First-principles data

[r2SCAN] KNa2YI6 (R3), neutral Na vacancy (site 2 of 2), 30-atom cell: net spin moment of the cell = 1 μB, largest spin moment on one atom = 0.088 μB